Computed values

formula; space group; case; experimental value; method; remark; result
trigonal HfZrTiN3; #156; -; -; PET-MAD-S 1.6 (machine-learned potential); -; lowest optical phonon at the zone centre (negative if imaginary) 115.4 cm⁻¹
tungstenite (tungsten(IV) sulfide); #194; under uniaxial strain of -1.5% in the [11-20] direction; -; rVV10; -; lowest optical phonon at the zone centre (negative if imaginary) 25.28 cm⁻¹
cubic ruthenium monosilicide (RuSi); #198; lattice fixed to that of FeSi; -; MACE-MPA-0 (machine-learned potential); -; lowest optical phonon at the zone centre (negative if imaginary) 207.3 cm⁻¹
tetragonal iron dichloride (FeCl2); #136; -; -; AM05; not the ground state; lowest optical phonon at the zone centre (negative if imaginary) -25.63 cm⁻¹
Ba4TlCdSn2; R-3m; -; -; SevenNet-0 (machine-learned potential); -; lowest optical phonon at the zone centre (negative if imaginary) 11.81 cm⁻¹
monoclinic TiW5N6; #12; -; -; PET-OMat-S (machine-learned potential); -; lowest optical phonon at the zone centre (negative if imaginary) -206.9 cm⁻¹
cubic TiNb3Li4; #229; ε_biax = -3% in the (111) plane, all other strains zero; -; MACE-MPA-0 (machine-learned potential); -; lowest optical phonon at the zone centre (negative if imaginary) 50.17 cm⁻¹
trigonal ordered Na1.5Li1.5Sb; #156; -; -; PBE; -; lowest optical phonon at the zone centre (negative if imaginary) 42.34 cm⁻¹
RuIrNi; P3m1; -; -; PET-OMat-S (machine-learned potential); -; lowest optical phonon at the zone centre (negative if imaginary) 107.1 cm⁻¹
Ti2NBr; P-6m2; -1% biaxial strain in the (0001) plane; -; PBEsol; -; lowest optical phonon at the zone centre (negative if imaginary) 166.1 cm⁻¹
hexagonal Na2AlBC2; #187; at p = 6 GPa; -; LDA; doubtful; lowest optical phonon at the zone centre (negative if imaginary) 139.5 cm⁻¹
tetragonal NaCuSe; #129; under uniaxial strain of -1.2% in the [110] direction; -; RPBE; -; lowest optical phonon at the zone centre (negative if imaginary) 55.52 cm⁻¹
monoclinic IrPd3Si4; #6; -; -; SevenNet-l3i5 (machine-learned potential); -; lowest optical phonon at the zone centre (negative if imaginary) 46.18 cm⁻¹
MgTe3; P-421m; -; -; r2SCAN; -; lowest optical phonon at the zone centre (negative if imaginary) 31.77 cm⁻¹
trigonal ordered Al0.5Ga0.5As; #156; lattice fixed to that of AlGaP2; -; RPBE; -; lowest optical phonon at the zone centre (negative if imaginary) 49.65 cm⁻¹
tetragonal silver indium disulfide (AgInS2); #122; lattice fixed to that of AgInSe2; -; MACE-MPA-0+D3(BJ) (machine-learned potential); -; lowest optical phonon at the zone centre (negative if imaginary) 41.46 cm⁻¹
orthorhombic tantalum nickel sulfide (Ta2NiS5); #63; +1% biaxial strain parallel to (010); -; PBE+D3(BJ); doubtful: the k-mesh, or the interpolation on it, may be too coarse; lowest optical phonon at the zone centre (negative if imaginary) -180.7 cm⁻¹
tetragonal LiBSiO4; #82; -; -; r2SCAN; -; "lowest optical phonon at the zone centre (negative if imaginary) 272.4 cm⁻¹; mean electronic relative permittivity 2.609; long-wavelength refractive index (mean over directions) 1.615; birefringence (extraordinary less ordinary index) 0.011"
cubic trinickel aluminide (Ni3Al); #225; lattice fixed to that of Ni3Sn; -; PBE; -; lowest optical phonon at the zone centre (negative if imaginary) 113.1 cm⁻¹
triclinic ordered CdSn0.25Ge0.25Si0.5N2; #1; -; -; PET-OMAD-S (machine-learned potential); -; lowest optical phonon at the zone centre (negative if imaginary) 83.68 cm⁻¹
aluminium nitride (AlN); -; at p = 3 GPa; "AlN (P63mc) at ambient pressure: electronic permittivity = 4.6; AlN (wurtzite, P63mc) at ambient pressure: refractive index = 2.2 (300 K)"; r2SCAN+D4; -; "lowest optical phonon at the zone centre (negative if imaginary) 249.8 cm⁻¹; mean electronic relative permittivity 4.168; long-wavelength refractive index (mean over directions) 2.042; birefringence (extraordinary less ordinary index) 0.048"
orthorhombic TaTi2VSi4; #47; -; -; PET-OMat-S (machine-learned potential); -; lowest optical phonon at the zone centre (negative if imaginary) -54.90 cm⁻¹
Ni2SSe; P-6m2; at 1.5 GPa; -; PET-MAD-S 1.6 (machine-learned potential); -; lowest optical phonon at the zone centre (negative if imaginary) 101.8 cm⁻¹
tetragonal RbCuTe; #129; +1% biaxial strain parallel to (001); -; PBEsol; -; lowest optical phonon at the zone centre (negative if imaginary) -38.91 cm⁻¹